Task: estimate the r²SCAN result for HfTi2C3 [Immm].
Answer: Ti–C nearest-neighbor distance 2.17 angstrom and Hf–C nearest-neighbor distance 2.23 angstrom

Q: What does r2SCAN+U shifted to the HSE06 gap give for BaCoO<sub>2</sub>Br [Cmcm, no. 63]?
A: The n<sub>a</sub>(589 nm) is 1.95, the refractive index n along [010] at λ = 589 nm is 1.74 and the n<sub>c</sub>(589 nm) is 2.03.